PbInO2 (R-3m) by r2SCAN meta-GGA -> magnetization M 0.00 μB per atom